{"compound": "Cs2CaClI3", "space_group": "Immm, orthorhombic", "system": "(0 1 0)-oriented surface, 12.1 Å thin film", "method": "SevenNet-l3i5 (machine-learned potential)", "surface energy per unit area [J m⁻²]": 0.1}
{"compound": "Sc3Zr", "space_group": "P-6m2, hexagonal", "system": "(11-20)-oriented surface, 8.1 Å thin film", "method": "PET-OMAD-S (machine-learned potential)", "surface energy per unit area [J m⁻²]": 1.4}
{"compound": "Mg2Cd3SeTe4", "space_group": "R3m, rhombohedral", "system": "(11-20)-oriented surface, 4.5 Å thin film", "method": "DFT (PBEsol)", "surface energy per unit area [J m⁻²]": 0.3}
{"compound": "BaSr2Ca4", "space_group": "P3m1, trigonal", "system": "(11-20)-oriented surface, 8.0 Å thin film", "method": "DFT (PBEsol)", "surface energy per unit area [J m⁻²]": 0.5}
{"compound": "Pd2Sn3", "space_group": "P63/mmc", "system": "(0001) surface, 13.0 Å film", "method": "DFT-LDA", "surface energy per unit area [J m⁻²]": 1.0}
{"compound": "AuAg3In8", "space_group": "Pm-3m, cubic", "system": "(1 1 1)-oriented surface, 3.8 Å thin film", "method": "r2SCAN+SOC", "remark": "doubtful: it includes the strain energy of another functional's geometry", "surface energy per unit area [J m⁻²]": 0.6}
{"compound": "Au2Ag", "space_group": "I4/mmm, tetragonal", "system": "(0 0 1)-oriented surface, 12.3 Å thin film", "method": "EAM (force field)", "surface energy per unit area [J m⁻²]": 1.3}
{"compound": "Sr2PtZn", "space_group": "P2_1/m, monoclinic", "system": "(1 0 0)-oriented surface, 17.3 Å thin film", "method": "DFT (PBEsol)", "surface energy per unit area [J m⁻²]": 0.6}
{"compound": "PtNi2B", "space_group": "Cmcm, orthorhombic", "system": "(0 0 1)-oriented surface, 10.5 Å thin film", "method": "DFT-LDA", "remark": "doubtful: it includes the strain energy of another functional's geometry", "surface energy per unit area [J m⁻²]": 2.6}
{"compound": "Rb3O4F", "space_group": "I4/mmm", "system": "(110) surface, 11.4 Å film", "method": "OFR2", "remark": "doubtful: it includes the strain energy of another functional's geometry", "surface energy per unit area [J m⁻²]": 0.2}
{"compound": "YNi4As2", "space_group": "P4_2/mnm, tetragonal", "system": "(0 0 1)-oriented surface, 7.5 Å thin film", "method": "DFT (r2SCAN)", "surface energy per unit area [J m⁻²]": 1.7}
{"compound": "chalcopyrite ZnSiSb2", "system": "(1 1 0)-oriented surface, 10.7 Å thin film", "method": "DFT-LDA", "remark": "doubtful: it includes the strain energy of another functional's geometry", "surface energy per unit area [J m⁻²]": 0.7}
{"compound": "SrSeO3", "space_group": "P2_1/m, monoclinic", "system": "(0 0 1)-oriented surface, 12.5 Å thin film", "method": "MACE-MPA-0 (machine-learned potential)", "surface energy per unit area [J m⁻²]": 0.3}
{"compound": "cubic CeO2", "system": "(1 1 1)-oriented surface, 12.5 Å thin film", "measured": "CeO2 (Fm-3m): mean surface energy = 1.16 J/m² (surface enthalpy, anhydrous surface, averaged over facets, calorimetry on nanoparticles)", "method": "CHGNet 0.3.0 (machine-learned potential)", "surface energy per unit area [J m⁻²]": 0.6}
{"compound": "TiCo6Si6", "space_group": "P6/mmm, hexagonal", "system": "(10-11)-oriented surface, 10.9 Å thin film", "method": "DFT (PBEsol)", "surface energy per unit area [J m⁻²]": 2.4}
{"compound": "Fe2PtAu", "space_group": "P4/mmm, tetragonal", "system": "(1 1 0)-oriented surface, 7.6 Å thin film", "method": "DFT (r2SCAN)", "remark": "doubtful: it includes the strain energy of another functional's geometry", "surface energy per unit area [J m⁻²]": 1.8}
{"compound": "CdZn4Se2Te3", "space_group": "R3m", "system": "(11-20) surface, 6.3 Å film", "method": "hybrid DFT (HSE06)", "surface energy per unit area [J m⁻²]": 0.3}
{"compound": "Au2Ag8In", "space_group": "C2/m, monoclinic", "system": "(0 0 1)-oriented surface, 6.2 Å thin film", "method": "AM05", "remark": "doubtful: it includes the strain energy of another functional's geometry", "surface energy per unit area [J m⁻²]": 1.4}
{"compound": "Pd2CuAl", "space_group": "I4/mmm, tetragonal", "system": "(1 0 0)-oriented surface, 8.0 Å thin film", "method": "hybrid DFT (HSE06)", "remark": "doubtful: it includes the strain energy of another functional's geometry", "surface energy per unit area [J m⁻²]": 1.6}
{"compound": "Sc4Cu2ZnAl", "space_group": "R-3m, rhombohedral", "system": "(11-20)-oriented surface, 7.0 Å thin film", "method": "r2SCAN+rVV10", "surface energy per unit area [J m⁻²]": 1.6}
{"compound": "RbK2SnSb3", "space_group": "Cm, monoclinic", "system": "(0 1 0)-oriented surface, 4.3 Å thin film", "method": "SevenNet-l3i5 (machine-learned potential)", "surface energy per unit area [J m⁻²]": 0.2}
{"compound": "BaLa2Co", "space_group": "P-3m1, trigonal", "system": "(11-20)-oriented surface, 8.1 Å thin film", "method": "DFT (PBEsol)", "surface energy per unit area [J m⁻²]": 0.8}
{"compound": "NbPt2", "space_group": "I4/mmm, tetragonal", "system": "(1 1 0)-oriented surface, 9.6 Å thin film", "method": "vdW-DF-cx", "remark": "doubtful: it includes the strain energy of another functional's geometry", "surface energy per unit area [J m⁻²]": 2.3}
{"compound": "V4ZnGeC2", "space_group": "P-6m2", "system": "(11-20) surface, 4.4 Å film", "method": "DFT (r2SCAN)", "surface energy per unit area [J m⁻²]": 2.5}
{"compound": "LiPF6", "space_group": "Fm-3m, cubic", "system": "(1 1 0)-oriented surface, 12.9 Å thin film", "method": "PET-MAD-S 1.6 (machine-learned potential)", "surface energy per unit area [J m⁻²]": 0.2}
{"compound": "LaRuFeP2", "space_group": "I-4m2, tetragonal", "system": "(1 0 0)-oriented surface, 3.9 Å thin film", "method": "MACE-MPA-0 (machine-learned potential)", "surface energy per unit area [J m⁻²]": 1.4}
{"compound": "Ba2N", "space_group": "R-3m, rhombohedral", "system": "(10-11)-oriented surface, 16.8 Å thin film", "method": "DFT-LDA", "remark": "doubtful: it includes the strain energy of another functional's geometry", "surface energy per unit area [J m⁻²]": 0.3}
{"compound": "TiZnBi", "space_group": "I4/mmm, tetragonal", "system": "(1 0 0)-oriented surface, 12.5 Å thin film", "method": "r2SCAN+SOC", "remark": "doubtful: it includes the strain energy of another functional's geometry", "surface energy per unit area [J m⁻²]": 1.1}
{"compound": "Pt2PdNi3", "space_group": "P3m1, trigonal", "system": "(11-20)-oriented surface, 5.3 Å thin film", "method": "DFT (PBEsol)", "surface energy per unit area [J m⁻²]": 2.3}
{"compound": "RhCu5", "space_group": "R32", "system": "(10-10) surface, 3.8 Å film", "method": "DFT (PBEsol)", "surface energy per unit area [J m⁻²]": 2.1}
{"compound": "Nb2Ru", "space_group": "P-3m1, trigonal", "system": "(10-10)-oriented surface, 3.9 Å thin film", "method": "DFT (PBEsol)", "surface energy per unit area [J m⁻²]": 2.8}
{"compound": "ReO3-type CaZrF6", "system": "(0 0 1)-oriented surface, 12.8 Å thin film", "method": "SevenNet-l3i5 (machine-learned potential)", "surface energy per unit area [J m⁻²]": 0.3}